DFT results

Task: estimate the HSE result for Cr on the Si site in 4H-SiC (No. 186) (4H polytype, charge -1, spin 3/2, on the quasi-cubic site of Si, about Cs symmetry, nucleus: C with 3 Si at 1.82 to 1.85 Å and 1 Cr at 2.03 Å, 2.03 Å from the atom with the most spin).
Answer: A(¹³C) principal value (smallest in magnitude) -7.27 MHz, principal ¹³C hyperfine coupling constant of intermediate magnitude -11.4 MHz, largest-magnitude principal component of the carbon-13 HFC tensor -11.6 MHz and part of the ¹³C hyperfine constant a_iso due to core-electron spin polarization 1.07 MHz